{"compound": "Ga₄GeSiS₄", "space_group": "P3m1", "method": "HSE06", "calculated energy band gap [eV]": 1.4}
{"compound": "KAg₄GaSe₄", "space_group": "P4̄2m", "method": "HSE06", "calculated energy band gap [eV]": 1.8}
{"compound": "WSI", "space_group": "F4̄3m", "method": "r2SCAN", "calculated energy band gap [eV]": 1.3}
{"compound": "ScRh₆Ir", "space_group": "Fm3̄m", "method": "PBEsol", "calculated energy band gap [eV]": 0.0}